DFT results

The reaction N-H* + HfCl4 → N-HfCl3* + HCl at a full inhibitor layer of aniline (bound by aniline + NH2* → C6H6N* + NH3; 3.8 per nm²), less one molecule per cell, on aminated m-HfO2(001) (3.8 μ-NH2 and 3.8 μ-OH per nm²) (surface cell area 1.06 nm², p = 10 Pa) was studied in transition-state theory on optB88-vdW//r2SCAN+rVV10 (remark: not checked against measurements; the slab has a lower form; with estimated vibrations), where its log10[k(250 °C)/s⁻¹] for the adsorbed precursor state reacting equals -0.4.